Q: What does r²SCAN+U give for orthorhombic iron oxychloride (space group Pmmn, #59)?
A: The magnetic moment per atom is 0.00 Bohr magnetons per atom.

Q: What does r²SCAN+D4 give for Hg5Al2I2Cl6 (space group P-1)?
A: The magnetic moment per atom is 0.00 Bohr magnetons per atom.

Q: What does r²SCAN+U give for rhombohedral VFe3O6 (space group R3, #146)?
A: The magnetic moment per atom is 0.30 Bohr magnetons per atom.

Q: What does r²SCAN give for tetragonal Fe3GeN (space group I4/mcm, #140)?
A: The magnetic moment per atom is 0.00 Bohr magnetons per atom.

Q: What does r²SCAN give for TaRe6B3 (space group P63mc)?
A: The magnetic moment per atom is 0.00 Bohr magnetons per atom.

Q: What does r²SCAN+rVV10 give for tetragonal NiMgTl2Cl6 (space group P4/mmm, #123)?
A: The magnetic moment per atom is 0.00 Bohr magnetons per atom.

Q: What does r²SCAN give for Mg2VNi3Sb3 (space group Imm2)?
A: The magnetic moment per atom is 0.00 Bohr magnetons per atom.

Task: estimate the HSE result for monoclinic CuRb3C4 (space group C2/m, #12).
Answer: magnetic moment per atom 0.00 Bohr magnetons per atom

Task: estimate the r²SCAN+rVV10 result for trigonal Sc2CH2 (space group P-3m1, #164).
Answer: magnetic moment per atom 0.00 Bohr magnetons per atom

Task: estimate the r²SCAN result for MnCl2 (space group I-42d).
Answer: magnetic moment per atom 0.00 Bohr magnetons per atom

Task: estimate the r²SCAN result for monoclinic Cu2CdC4N4 (space group C2/m, #12).
Answer: magnetic moment per atom 0.00 Bohr magnetons per atom

Task: estimate the r²SCAN result for hexagonal ordered Rb0.5K0.5Te (space group P-62m, #189).
Answer: magnetic moment per atom 0.00 Bohr magnetons per atom

Q: What does r²SCAN+rVV10 give for tetragonal cesium tetrabromothallate(III) (space group I4_1/a, #88)?
A: The magnetic moment per atom is 0.00 Bohr magnetons per atom.

Task: estimate the r²SCAN+rVV10 result for monoclinic WLi2Cl6 (space group C2/m, #12) (remark: the magnetic order is undecided).
Answer: magnetic moment per atom 0.00 Bohr magnetons per atom

Q: What does r²SCAN give for orthorhombic FeNaCs2As2 (space group Ibam, #72)?
A: The magnetic moment per atom is 0.00 Bohr magnetons per atom.

Q: What does r²SCAN+U give for rhombohedral CrNaCs2F6 (space group R-3m, #166) (remark: the magnetic order is undecided)?
A: The magnetic moment per atom is 0.30 Bohr magnetons per atom.

Task: estimate the r²SCAN+D4 result for monoclinic (C2H6O)(Br2) (space group C2/c, #15).
Answer: magnetic moment per atom 0.00 Bohr magnetons per atom

Task: estimate the r²SCAN+rVV10 result for Ga2AlTe3 (space group Cm).
Answer: magnetic moment per atom 0.00 Bohr magnetons per atom

Q: What does rev-vdW-DF2 give for orthorhombic zirconium nitride fluoride (space group Pmmn, #59)?
A: The magnetic moment per atom is 0.00 Bohr magnetons per atom.

Task: estimate the r²SCAN result for MnNi2Be2 (space group P4mm).
Answer: magnetic moment per atom 0.00 Bohr magnetons per atom

Q: What does r²SCAN give for hexagonal Ga3Eu2Ge (space group P6/mmm, #191)?
A: The magnetic moment per atom is 2.36 Bohr magnetons per atom.

Task: estimate the r²SCAN result for Na2Zn4O5 (space group C2/m).
Answer: magnetic moment per atom 0.00 Bohr magnetons per atom

Task: estimate the r²SCAN result for hexagonal Cd7Ti2B2 (space group P-6m2, #187).
Answer: magnetic moment per atom 0.00 Bohr magnetons per atom

Task: estimate the GGA-PBE result for orthorhombic Pb3O5Se (space group Cmc2_1, #36).
Answer: magnetic moment per atom 0.00 Bohr magnetons per atom